1. trigonal GaAl5 (space group No. 164), Pb at the Ga position (PbGa), 1-in-4 replacement: DFT (PBEsol) DOS within ~0.4 eV of E_F 0.426 states/eV per atom
2. tetragonal Mg3Sn5O8 (space group No. 99): r2SCAN+rVV10 V/N 17 A^3/atom
3. monoclinic Mg2TaN3 (space group No. 12), (010) face, 9.2 Å slab: DFT-LDA (remark: doubtful: it includes the strain energy of another functional's geometry) surface energy γ 3.5 J m-2
4. orthorhombic CoZnSn (space group No. 40), (010) face, 8.1 Å slab: hybrid DFT (HSE06) DOS within ~0.2 eV of E_F 0.304 states/eV per atom, spin polarisation in the vicinity of the Fermi level -3.05 %, largest on-site spin moment 1.873 μB
5. In3GaAl2N4P2 (space group C2): mBEEF DOS within ~0.4 eV of E_F 0.062 states/eV per atom
6. Nb14WRh (space group Cmmm), neutral C interstitial, 32-atom cell: DFT (PBEsol) DOS within ~0.4 eV of E_F 0.917 states/eV per atom
7. Hf3NiSi3 (space group C2/m), Fe substituting for Ni, 1 in 6: DFT (r2SCAN) cell length a 9.761 angstrom, lattice parameter b 3.808 angstrom, cell parameter along the c axis 12.74 angstrom, average bond length at the dopant site (4 nearest neighbors) 2.301 angstrom, relative change in mean atomic volume -0.049 %
8. orthorhombic Zn3Sn2O7 (space group No. 36), neutral H interstitial (H_i), 48-site supercell, all Δμ = 0 relative to the elemental phases: r2SCAN+D3(BJ)-ATM formation enthalpy 0.9 eV
9. hexagonal Hf2Mo3Si (space group No. 194), neutral Mo-site vacancy (VMo), 36-site supercell, all Δμ = 0 relative to the elemental phases: PET-OMAD-S (machine-learned potential) formation enthalpy 2.4 eV
10. rhombohedral AlBAs2 (space group No. 160), (11-20) face, 3.7 Å slab: hybrid DFT (HSE06) theoretical electronic band gap 1.7 eV
11. tetragonal phosphonium bromide (PH4Br) (space group No. 129), two-dimensional structure, 2 monolayers: rVV10 EA 3.6 eV
12. tetragonal Sc12TiIn3 (space group No. 123), neutral Sc antisite on the In site (ScIn) (site 2 of 2), supercell of 32 atoms: DFT (r2SCAN) DOS within ~0.4 eV of E_F 1.371 states/eV per atom